Calculated properties

[transition-state theory on ωB97M-V//r2SCAN+rVV10 with a CCSD(T) cluster correction] (2×1)-reconstructed Si(100) carrying one H on every dimer atom, etch step (*Si)2(*SiH)Si(OH) + H2O(g) → (*Si)2Si(OH)2 + *SiH2 (H2O breaking the Si-Si dimer bond), 1.18 nm² supercell (remark: r2SCAN+rVV10 missed its lab check on barriers): log10(rate/s⁻¹) per free site, from the gas at 1 Torr and 25 °C = -15.8, log10(rate/s⁻¹) per free site, from the gas at 1 Torr and 250 °C = -8.0, log10(rate/s⁻¹) per free site, from the gas at 1 Torr and 600 °C = -3.8, log10 of the first-order rate constant in s⁻¹ for reaction of the adsorbed reactant at 25 °C = -11.8, log10 of the first-order rate constant in s⁻¹ for reaction of the adsorbed reactant at 250 °C = -1.6, log10 of the first-order rate constant in s⁻¹ for reaction of the adsorbed reactant at 600 °C = 3.8